DFT results

crystal, symmetry, case, method, work function Φ [eV]
RhCu5, P4/mmm, "(101) surface, 10.0 Å film", optPBE-vdW, 4.8
AuAl (101) surface, "I4/mcm, tetragonal", 10.5 Å thick layer, MVS, 4.0
CoNi2B (110) surface, "Cmcm, orthorhombic", 10.3 Å thick layer, GGA-PBEsol, 4.9
HfCo6Zn5, Cmmm, "(010) surface, 12.2 Å film", BEEF-vdW, 4.8
Ag8Ge, I4/mmm, "(100) surface, 4.3 Å film", HSE, 4.0
In2CoNiSb2, R3m, "(11-20) surface, 4.3 Å film", r²SCAN, 4.4
Sc2Ir6B, Fm-3m, "(111) surface, 18.4 Å film", GGA-PBEsol, 5.2
NiAuIn2 (10-10) surface, "P-3m1, trigonal", 10.8 Å thick layer, r²SCAN, 4.0
Ti5Ru6Sb (001) surface, "Immm, orthorhombic", 6.5 Å thick layer, GGA-PBEsol, 4.7
La2AuGe (110) surface, "Fm-3m, cubic", 5.3 Å thick layer, optPBE-vdW, 3.1
FeIr2 (11-20) surface, "P-3m1, trigonal", 6.7 Å thick layer, r²SCAN, 4.5
TaReSi (10-10) surface, "P-62m, hexagonal", 5.9 Å thick layer, MS1, 4.5